Computed values

SevenNet-l3i5 (machine-learned potential) gives InAl2P3 (P3m1) (on the lattice of InAl2As3) a Hill shear modulus of 38.55 GPa, an isotropic Young's modulus in the Voigt–Reuss–Hill (VRH) scheme of 88.49 GPa, a second-order elastic constant C11 of 95.59 GPa, a second-order elastic constant C12 of 14.94 GPa, a second-order elastic constant C13 of 11.87 GPa and a second-order elastic constant C33 of 108.5 GPa. PET-OMat-S (machine-learned potential) predicts that PtPb3P2 (P1) has a Hill shear modulus of 15.67 GPa, an isotropic Young's modulus in the Voigt–Reuss–Hill (VRH) scheme of 42.56 GPa, a Poisson's ratio (Voigt–Reuss–Hill average) of 0.358, a polycrystalline longitudinal elastic wave velocity vl of 2.781 km/s, a transverse elastic wave velocity in the polycrystal of 1.306 km/s and a Debye temperature from elastic wave velocities of 146.8 K. MACE-MPA-0 (machine-learned potential) gives B2Al2N3P (Pm) a Hill shear modulus of 70.53 GPa, an isotropic Young's modulus in the Voigt–Reuss–Hill (VRH) scheme of 184.0 GPa, a Poisson's ratio (Voigt–Reuss–Hill average) of 0.304, a polycrystalline longitudinal elastic wave velocity vl of 9.004 km/s, a transverse elastic wave velocity in the polycrystal of 4.778 km/s and a Debye temperature from elastic wave velocities of 738.3 K. PET-OMat-S (machine-learned potential) gives Zr4Sb5P3 (Pm) a Hill shear modulus of 35.77 GPa and an isotropic Young's modulus in the Voigt–Reuss–Hill (VRH) scheme of 92.81 GPa. PET-OMAD-S (machine-learned potential) predicts that PbZnTe2 (R-3m) has a Hill shear modulus of 17.81 GPa, an isotropic Young's modulus in the Voigt–Reuss–Hill (VRH) scheme of 47.71 GPa, a second-order elastic constant C11 of 67.35 GPa, a second-order elastic constant C12 of 38.55 GPa, a second-order elastic constant C13 of 38.33 GPa and a second-order elastic constant C33 of 81.06 GPa. Stillinger-Weber (force field) gives Hg2Zn3S4Se (R3m) a Hill shear modulus of 26.80 GPa, an isotropic Young's modulus in the Voigt–Reuss–Hill (VRH) scheme of 72.32 GPa, a second-order elastic constant C11 of 116.2 GPa, a second-order elastic constant C12 of 61.38 GPa, a second-order elastic constant C13 of 59.52 GPa and a second-order elastic constant C33 of 126.0 GPa. DFT (LDA) gives SrScGeH (P-6m2) a Hill shear modulus of 32.49 GPa, an isotropic Young's modulus in the Voigt–Reuss–Hill (VRH) scheme of 82.36 GPa, a Poisson's ratio (Voigt–Reuss–Hill average) of 0.267, a polycrystalline longitudinal elastic wave velocity vl of 4.830 km/s, a transverse elastic wave velocity in the polycrystal of 2.722 km/s and a Debye temperature from elastic wave velocities of 334.8 K. GFN1-xTB (tight binding) gives Al4P2AsSb (P-42m) a Hill shear modulus of 23.67 GPa, an isotropic Young's modulus in the Voigt–Reuss–Hill (VRH) scheme of 62.85 GPa, a second-order elastic constant C11 of 87.86 GPa, a second-order elastic constant C12 of 49.54 GPa, a second-order elastic constant C13 of 46.78 GPa and a second-order elastic constant C33 of 84.74 GPa.